{"formula": "orthorhombic FePt14Ga", "sg": "#38", "xc": "DFT-r2SCAN", "formation enthalpy [eV per atom]": -0.14}
{"formula": "KBe2ScCl8", "sg": "R-3", "xc": "r2SCAN+rVV10", "formation enthalpy [eV per atom]": -2.06}
{"formula": "monoclinic potassium bromoplatinate (K2PtBr6)", "sg": "#12", "expt.": "K2PtBr6 (Fm-3m): formation enthalpy -1040 kJ/mol (single crystal, 298 K)", "xc": "r2SCAN+rVV10", "formation enthalpy [eV per atom]": -1.15}
{"formula": "orthorhombic ScRu2SiC", "sg": "#63", "xc": "DFT-r2SCAN", "formation enthalpy [eV per atom]": -0.59}